Calculated properties

Task: estimate the ωB97M-V//ωB97X-D3(BJ) result for the gas-phase reaction Al(CH3CH(CH3)O)(CH3)2 + Si(O)(OSiH3)2 → Al(OSi(OSiH3)2(OCH(CH3)2))(CH3)2 (second reactant: a molecular model of a silanone, which is an Si=O; surface modeled: silica) (remark: not checked against measurements; the new group bends back onto the metal, which a surface may not allow; the bond is only partly broken in the product).
Answer: Gibbs free energy change for the reaction at 300 °C and 1 bar -235.6 kJ mol⁻¹ and Gibbs free energy change for the reaction at 400 °C and 1 bar -214.1 kJ mol⁻¹